- In2AlAs3 [P-3m1], (10-10)-oriented surface, film 13.6 angstroms in thickness: LDA (remark: doubtful: it includes the strain energy of another functional's geometry) surface energy per unit area 0.8 J/m²
- Cd2Zn3STe4 [R3m], (11-20) surface, 6.5 Å film: PET-OMAD-S (machine-learned potential) surface energy per unit area 0.2 J/m²